Sn<sub>2</sub>AuGeTe<sub>4</sub> (P2/m)
functional: r²SCAN+rVV10
real permittivity ε′ at 633 nm: -11
ε<sub>2</sub> at 633 nm: 35

Cu5Zn2 (C2/c)
functional: DFT (r2SCAN)
real permittivity ε′ at 633 nm: -21
ε<sub>2</sub> at 633 nm: 7.2

AuPt<sub>4</sub>Sr<sub>2</sub>Ge<sub>3</sub> (P-4m2)
functional: DFT (r2SCAN)
real permittivity ε′ at 633 nm: -6.0
ε<sub>2</sub> at 633 nm: 12

Ag<sub>2</sub>LaSb<sub>2</sub> (Cmcm)
functional: r²SCAN+rVV10
real permittivity ε′ at 633 nm: 2.9
ε<sub>2</sub> at 633 nm: 17

Zn<sub>6</sub>AuNi (C2/m)
functional: DFT (r2SCAN)
real permittivity ε′ at 633 nm: -9.2
ε<sub>2</sub> at 633 nm: 25

NbTaC (C2/m)
functional: DFT (r2SCAN)
real permittivity ε′ at 633 nm: 5.7
ε<sub>2</sub> at 633 nm: 22

dhcp FeH
functional: DFT (r2SCAN)
real permittivity ε′ at 633 nm: 0.23
ε<sub>2</sub> at 633 nm: 18

Ni<sub>9</sub>ZrLa<sub>2</sub> (R-3m)
functional: DFT (r2SCAN)
real permittivity ε′ at 633 nm: -4.6
ε<sub>2</sub> at 633 nm: 26

AlAu<sub>4</sub> (I4/m)
functional: DFT (r2SCAN)
real permittivity ε′ at 633 nm: -15
ε<sub>2</sub> at 633 nm: 11

Sc4Cu2AuAl (R-3m)
functional: DFT (r2SCAN)
real permittivity ε′ at 633 nm: -0.20
ε<sub>2</sub> at 633 nm: 13

PtRu<sub>2</sub> (P-3m1)
functional: DFT (r2SCAN)
real permittivity ε′ at 633 nm: -37
ε<sub>2</sub> at 633 nm: 40

ZnFeSb<sub>2</sub> (P-3m1)
functional: DFT (r2SCAN)
real permittivity ε′ at 633 nm: -2.2
ε<sub>2</sub> at 633 nm: 25